Calculated properties

When cubic K2UZrO6 (Fm-3m) is calculated with r2SCAN meta-GGA, the crystal density is 5.68 g/cm3, the formation energy ΔEcp relative to the most competing phases is -4 meV atom⁻¹ and the cohesive energy is 6.11 eV/atom. When B2 PdAl (Pm-3m) is calculated with PBEsol, harmonic, the lowest zone-centre optic phonon wavenumber calculated with PBEsol (negative when imaginary) is 238 cm-1, the highest Γ-point phonon frequency without LO-TO splitting (PBEsol) is 238 cm-1, the lowest phonon frequency at cell-doubling q-points (PBEsol, negative if imaginary) is 94 cm-1, the ω of the most unstable phonon (PBEsol, imaginary given as negative, 0 if none) is 0 cm-1, the maximum phonon frequency (PBEsol) is 333 cm-1 and the mean vibrational frequency calculated with the PBEsol functional is 182 cm-1.